| Compound | Symmetry | Method | Compression modulus [GPa] |
|---|---|---|---|
| Ag2CdVS2Te2 | Fmm2, no. 42 | PET-OMat-S (machine-learned potential) | 45 |
| CaAuSi3 | I4mm | PET-MAD-S 1.6 (machine-learned potential) | 90 |